Calculated properties

| Crystal | Space group | Case | measured | Theory | Remark | Result |
|---|---|---|---|---|---|---|
| trigonal In4SSe3 | P3m1 | neutral S-on-Se antisite defect (SSe) (site 2 of 3), supercell of 32 atoms | - | PBE+D3(BJ) | - | mean outward relaxation of the nearest neighbours around the defect -0.032 Å; largest atomic shift in the host crystal 0.032 Å |
| Al4PAs3 | Amm2 | neutral Al vacancy (next to 2 As and 2 P), 32-atom cell | - | DFT (PBEsol) | - | calculated maximum gap around the Fermi energy 1.031 eV; calculated gap between the highest occupied and lowest unoccupied levels 0.000 eV |
| beta-MnO2 | P42/mnm | (100) surface, 6.7 Å film | - | DFT (PBE) | not the ground state | surface energy γ 0.89 J m-2 |
| orthorhombic GeO8SiSn2 | Cmmm | neutral O monovacancy (VO) (next to 1 Ge and 2 Sn), supercell of 24 atoms | - | DFT (PBEsol) | - | calculated maximum gap around the Fermi energy 1.544 eV; calculated gap between the highest occupied and lowest unoccupied levels 1.544 eV |
| HfTiO4 | C2/m | (100) surface, 15.1 Å film | - | DFT-LDA | - | electron affinity (EA) 4.29 eV |
| orthorhombic Fe3NiSi2 (010) surface | Amm2 | 7.8 Å thick layer | - | r2SCAN meta-GGA | - | density of states within about 0.2 eV of the Fermi energy 0.525 states/eV per atom; spin polarisation near the Fermi level -44.91 %; largest local magnetic moment (spin contribution) 2.560 Bohr magnetons |
| ZrSi2-type hafnium disilicide | - | - | - | DFT (PBEsol) | - | density of states within about 0.4 eV of the Fermi energy 0.245 states/eV per atom |
| PbSnSe2 | P4/nmm | (100) surface, 6.5 Å film | - | HSE06 hybrid DFT | - | calculated E_gap 0.87 eV |
| orthorhombic perovskite strontium zirconium oxide | Pnma | - | formation enthalpy -1767.3 kJ/mol (298 K) | DFT (PBEsol) | - | heat of formation -3.40 eV per atom |
| MgO (magnesia) | - | slab cut parallel to the (110) plane, thickness ~8 Å, Ni replacing the outermost Mg atoms | - | DFT-LDA | - | workfunction 5.41 eV |
| orthorhombic As2GaIn3P2 | Pmm2 | neutral In-on-P antisite defect (InP) (next to 2 Ga and 2 In), supercell of 32 atoms | - | DFT (PBE) | - | calculated gap between the highest occupied and lowest unoccupied levels 0.000 eV |
| trigonal Cd2STe (11-20) surface | P3m1 | 6.5 Å thick layer | - | SevenNet-l3i5 (machine-learned potential) | - | surface energy γ 0.19 J m-2 |
| trigonal AlIn2P3 (11-20) surface | P3m1 | 6.2 Å thick layer | - | PBEsol+D3 | - | VBM depth below vacuum 5.38 eV |
| L12 Fe3Ga (111) surface | - | 6.3 Å thick layer | - | r2SCAN meta-GGA | - | density of states within about 0.2 eV of the Fermi energy 0.719 states/eV per atom; spin polarisation near the Fermi level -70.11 %; largest local magnetic moment (spin contribution) 2.859 Bohr magnetons |
| Sr (strontium) | - | slab cut parallel to the (10-10) plane, thickness ~11 Å, Ba replacing the outermost Sr atoms | - | DFT (PBEsol) | - | workfunction 2.42 eV |
| trigonal Mo2Nb3Ta (11-20) surface | P-3m1 | 9.1 Å thick layer | - | DFT (PBEsol) | - | mean nearest-neighbour distance 2.700 Å; vertical distance between the film's topmost and bottommost nuclei 6.854 Å; smallest interatomic separation 2.654 Å |